Computed values

Crystal, Space group, System, Functional, Heat of formation [eV/atom]
Mn2Al, Fd-3m, -, DFT-PBEsol, -0.05
Ca5 Si2, "Pbam, no. 55", -, DFT-r2SCAN, -0.35
Al1 Mg1 S4 Sc1, "P4_122, no. 91", NM calculation, r²SCAN+rVV10, -1.72
Fe3 Ru1 Sc1 Sn4 Zr3, "Pm, no. 6", -, DFT-r2SCAN, -0.35
Cd1 Hf2 O6 Sr1, "Pmc2_1, no. 26", -, DFT-r2SCAN, -3.19
F2 Mg1 Mn1 O8 P2 V1, "P-1, no. 2", -, r²SCAN+U, -2.70
Ir2 O7 V1, "P2/c, no. 13", -, r²SCAN+rVV10, -1.44
In1 Mn1 O3, "R3m, no. 160", -, DFT-r2SCAN, -1.95
Cu3 O5 Ru1, "P-1, no. 2", -, DFT-r2SCAN, -0.85
Co5 Ge1, "P2_1/m, no. 11", -, DFT-r2SCAN, 0.05
O5 Sc3, "P1, no. 1", -, DFT-r2SCAN, -3.51
Ba1 Bi1 Mg1 O6 Os1, "R3, no. 146", -, DFT-HSE06, -1.83
Mo1 O4 Sn2, "Pbcn, no. 60", -, r²SCAN+rVV10, -1.62
As2 Se5 Si1, "C2/m, no. 12", -, DFT-r2SCAN, -0.25
Cr2MnGe, P4/nmm, -, DFT-r2SCAN, -0.05
Si5 Ti2, "Pmmn, no. 59", -, DFT-r2SCAN, -0.40